First-principles data

| compound | space group | method | remark | result |
|---|---|---|---|---|
| AuPS2 | Cm | rVV10 | - | harmonic mean of the directional hole effective masses 0.846 m_0; polycrystalline shear modulus in the Voigt-Reuss-Hill approximation 18.48 GPa; modulus of elasticity (Hill average) 47.03 GPa; isotropic Poisson ratio (VRH) 0.272 |
| Al2Ga3PAs4 | R3m | PBEsol | - | harmonic mean of the directional hole effective masses 0.155 m_0 |
| HfPt2S3Se3 | P3m1 | vdW-DF | - | harmonic mean of the directional hole effective masses 0.281 m_0 |
| NaRbK2OI2 | I4mm | r2SCAN | doubtful | harmonic mean of the directional hole effective masses 1.762 m_0 |
| Ga2SiSe | I-42d | LDA | - | harmonic mean of the directional hole effective masses 0.168 m_0; polycrystalline shear modulus in the Voigt-Reuss-Hill approximation 35.41 GPa; modulus of elasticity (Hill average) 90.51 GPa; stiffness matrix element C11 98.84 GPa; stiffness matrix element C12 54.33 GPa |
| CdLiNaI4 | P2/m | r2SCAN | doubtful | harmonic mean of the directional hole effective masses 0.992 m_0 |
| HgRb2Te | Fm-3m | LMBJ | - | harmonic mean of the directional hole effective masses 0.921 m_0 |
| KAl2NbO6 | C2/m | PBEsol | doubtful | harmonic mean of the directional hole effective masses 1.632 m_0 |
| InBaBO3F2 | P63/m | PBEsol | doubtful | harmonic mean of the directional hole effective masses 2.763 m_0 |
| ScSI | R-3m | r2SCAN+D3(BJ) | - | harmonic mean of the directional hole effective masses 0.753 m_0 |
| Zn2Cd2SeTe3 | Cm | PBEsol | - | harmonic mean of the directional hole effective masses 0.152 m_0; polycrystalline shear modulus in the Voigt-Reuss-Hill approximation 18.66 GPa; modulus of elasticity (Hill average) 49.53 GPa; isotropic Poisson ratio (VRH) 0.327; polycrystalline longitudinal elastic wave velocity v_l 3.544 km s⁻¹ |
| GaBr2I | P-1 | r2SCAN+D3(BJ) | - | harmonic mean of the directional hole effective masses 0.973 m_0 |
| Al2S2Se | C2/m | HSE06+D3(BJ) | - | harmonic mean of the directional hole effective masses 0.599 m_0; polycrystalline shear modulus in the Voigt-Reuss-Hill approximation 23.35 GPa; modulus of elasticity (Hill average) 59.31 GPa; isotropic Poisson ratio (VRH) 0.270 |
| Si2ClF5 | I4mm | LDA | doubtful: it relaxed to a cell whose proportions differ from the given one's by over 8% | harmonic mean of the directional hole effective masses 2.019 m_0 |
| KBSiS4 | I-4 | HLE16 | doubtful | harmonic mean of the directional hole effective masses 2.002 m_0 |
| GaInCuNaTe4 | I-4 | r2SCAN | - | harmonic mean of the directional hole effective masses 0.260 m_0 |
| Rh2AlAu3S6 | C2/m | PBEsol | - | harmonic mean of the directional hole effective masses 0.721 m_0; polycrystalline shear modulus in the Voigt-Reuss-Hill approximation 34.31 GPa; modulus of elasticity (Hill average) 93.03 GPa; maximum zone-centre vibrational frequency of the computational cell 445.1 cm^-1; mixing energy relative to AuRhS2 and AuAlS2 in the R-3m structure -30.39 meV atom⁻¹; isotropic Poisson ratio (VRH) 0.356 |
| Al4CdAs4S | R3m | SCAN | - | harmonic mean of the directional hole effective masses 0.316 m_0 |
| Rb4H3Cl | Pm-3m | PBEsol | - | harmonic mean of the directional hole effective masses 1.113 m_0; polycrystalline shear modulus in the Voigt-Reuss-Hill approximation 8.69 GPa; modulus of elasticity (Hill average) 21.61 GPa; maximum zone-centre vibrational frequency of the computational cell 479.1 cm^-1; mixing energy relative to RbCl and RbH in the Fm-3m structure 26.63 meV atom⁻¹; isotropic Poisson ratio (VRH) 0.243 |
| Zr2SrBaO6 | Imm2 | HLE16 | doubtful | harmonic mean of the directional hole effective masses 2.770 m_0 |
| Sn3MgO4 | I4mm | MVS | - | harmonic mean of the directional hole effective masses 0.954 m_0 |
| K4ZnBiSb | R3m | PBEsol | doubtful | harmonic mean of the directional hole effective masses 1.470 m_0 |
| BaPdH2 | R-3m | vdW-DF-cx | - | harmonic mean of the directional hole effective masses 0.426 m_0; polycrystalline shear modulus in the Voigt-Reuss-Hill approximation 8.59 GPa; modulus of elasticity (Hill average) 23.55 GPa; stiffness matrix element C11 62.74 GPa; stiffness matrix element C12 29.89 GPa |
| Cs4TlBr5 | I4 | LDA | doubtful | harmonic mean of the directional hole effective masses 2.225 m_0 |
| BiYK2S4 | P2/m | AM05 | doubtful | harmonic mean of the directional hole effective masses 0.640 m_0 |
| Pb2MgS3 | P-3m1 | r2SCAN | - | harmonic mean of the directional hole effective masses 0.254 m_0 |
| SnZn2SiO6 | R3 | PBEsol | - | harmonic mean of the directional hole effective masses 2.109 m_0; polycrystalline shear modulus in the Voigt-Reuss-Hill approximation 46.01 GPa; modulus of elasticity (Hill average) 126.2 GPa; stiffness matrix element C11 338.9 GPa; stiffness matrix element C12 150.9 GPa |
| ZnBe4SSe4 | I-4m2 | EV93 | - | harmonic mean of the directional hole effective masses 0.482 m_0 |
| Cd2Mg3ZnSe6 | P1 | r2SCAN | - | harmonic mean of the directional hole effective masses 0.475 m_0; polycrystalline shear modulus in the Voigt-Reuss-Hill approximation 18.19 GPa; modulus of elasticity (Hill average) 48.90 GPa; isotropic Poisson ratio (VRH) 0.344; polycrystalline longitudinal elastic wave velocity v_l 4.181 km s⁻¹ |
| SnZn2Mg2SiO8 | C2/m | r2SCAN | doubtful | harmonic mean of the directional hole effective masses 1.546 m_0 |
| In2BaTe3Se | C2 | rev-vdW-DF2 | - | harmonic mean of the directional hole effective masses 0.709 m_0 |
| VCdMgO4 | Cm | r2SCAN | doubtful | harmonic mean of the directional hole effective masses 3.988 m_0 |